Calculated properties

formula; system; method; remark; result
Pd-site Mo in amorphous Pd80Si20; mean of the per-site values; RPBE on r²SCAN geometries; "not checked against measurements; a learned potential made the glass; only 1 site gave a value; sites were chosen for an easy hop of the host's atom"; vacancy binding energy, Eb, with a neighbouring Pd vacancy (positive if attractive) -0.24 eV
Ir on Pd's site in amorphous Pd78Cu6Si16; mean over sites; r²SCAN; "not checked against measurements; a learned potential made the glass; sites were chosen for an easy hop of the host's atom"; "vacancy binding energy, Eb, with a neighbouring Pd vacancy (positive if attractive) -0.04 eV; vacancy exchange barrier with a neighboring Pd vacancy 0.54 eV"
Pd-site Bi in amorphous Pd78Cu6Si16; mean of the per-site values; RPBE on r²SCAN geometries; "not checked against measurements; a learned potential made the glass; only 2 sites gave a value; sites were chosen for an easy hop of the host's atom"; "vacancy binding energy, Eb, with a neighbouring Pd vacancy (positive if attractive) 0.26 eV; vacancy exchange barrier with a neighboring Pd vacancy 0.45 eV"
Pd-site W in amorphous Pd78Cu6Si16; mean of the per-site values; r²SCAN; "not checked against measurements; a learned potential made the glass; some hops differ from the host atom's; sites were chosen for an easy hop of the host's atom"; vacancy binding energy, Eb, with a neighbouring Pd vacancy (positive if attractive) -0.07 eV
Pd-site Pt in amorphous Pd78Cu6Si16; mean of the per-site values; r²SCAN; "not checked against measurements; a learned potential made the glass; sites were chosen for an easy hop of the host's atom"; vacancy binding energy, Eb, with a neighbouring Pd vacancy (positive if attractive) 0.02 eV